Computed values

| compound | symmetry | theory | result | lab value |
|---|---|---|---|---|
| coesite (silicon dioxide) | - | r²SCAN | static k value 5.1 | SiO2 (amorphous, vitreous silica): static permittivity = 3.8 (293 K) |
| CaSnTe2 | #15 | HSE06, on the structure from r²SCAN+rVV10, of the electrons alone, at long wavelengths | birefringence Δn calculated with HSE06 0.124; refractive index from the HSE06 hybrid functional 3.537 | - |